We ran hybrid DFT (HSE06) on a Pt_{Ir} center (site 1 of 3) in Ir5Al in Cmmm (sublattice concentration 1/30) and found that its average DOS within approximately ±0.4 eV of the Fermi level is 0.614 states/eV per atom.

We ran OFR2 on a Cd_{Ga} center in Mg5Ga2 in C2/c (sublattice concentration 1/8) and found that its average DOS within approximately ±0.4 eV of the Fermi level is 0.332 states/eV per atom.

When the (11-20) surface of Al2B3P4As in R3m (5.2 Å film) is calculated with HISS (remark: doubtful: the cells may differ in a second way, such as a distortion that only some of them made, so their differences needn't come from the stated change), the ionization potential is 5.6 eV.

We ran DFT (LDA) on Pb3SnTeSSe2 in C2/m (remark: doubtful: it includes the strain energy of another functional's geometry) and found that its mixing energy relative to Pb3SnS2Se2 and Pb3SnTe2Se2 in the R-3m structure is 24.78 meV/atom.